Simulation summary

MACE-MPA-0 (machine-learned potential) run on tetragonal Co-Pt-Ni compound Co₄PtNi₁₅ in P4/mmm, #123 finished: shear modulus (Hill average) = 104.7 GPa, Young's modulus (Hill average) = 271.5 GPa, elastic constant C11 = 315.6 GPa, elastic constant C12 = 174.8 GPa, elastic constant C13 = 176.3 GPa, elastic constant C33 = 312.5 GPa
optB88-vdW run on rhombohedral BiFeAl₂O₆ (bismuth iron aluminum oxide) in R3, #146, neutral O vacancy (V(O)) (3-fold site), supercell of 40 atoms (remark: not the ground state; doubtful: a label or description may not fit the structure that was computed) finished: net spin moment of the cell = 18 μB, largest spin moment on one atom = 3.909 μB
DFT-HSE06 run on TiNiP in Pnma, (001) surface, 13.7 Å film finished: theoretical band gap = 0.00 eV
BEEF-vdW run on Sc3AgIn2 in P-3m1, (10-10) surface, 8.5 Å film (remark: doubtful: it includes the strain energy of another functional's geometry) finished: surface energy = 1.15 J/m²